First-principles data

Compound & Space group & System & Functional & Lattice parameter a [Å] & Cell parameter along the b axis [Å] & Lattice constant c [Å] & Crystallographic density D$_{x}$ [g/cm³] & Average nearest-neighbor distance [Å] & Minimum first-shell distance around Se [Å] \\
\hline
In2SeS & Pmn21 & -0.8% biaxial strain in the (001) plane & r2SCAN & 4.018 & 4.771 & 10.87 & 5.429 & 2.569 & 2.643 \\